{"formula": "bare NiSi(010), in the setting Pnma, whose b is the shortest axis", "case": "O atom (bonded to C, and to Si of the surface) of intact adsorbed HCOOH, coverage 0.89 per nm²", "xc": "RPBE ΔSCF on r2SCAN+rVV10 geometries", "remark": "its lab check passed, but had no case like this; the thin slab distorts; the surface is metastable, as it has a lower form", "O 1s core-level binding energy relative to EF (calibrated against one experimental peak) [eV]": 531.66}